Computed values

Crystal & Symmetry & System & Theory & Result \\
\hline
Hf2Pt2Se3S5 & - & sheet, +1.5% biaxial strain in its plane & DFT-PBEsol & electron affinity χ 4.75 eV \\
Pb2SSe & R-3m, no. 166 & +4.5% [1-100]/[0001] shear strain & MACE-MPA-0 (machine-learned potential) & E_strain 6.239 meV atom⁻¹; shear stress component 1.563 GPa \\